Simulation summary

We ran PBEsol+U+D3 on a thin (010)-oriented layer of CaMgO2 (t ≈ 9 Å, outermost Mg atoms replaced with Cu) and found that its maximum site-projected spin moment is 0.632 μB.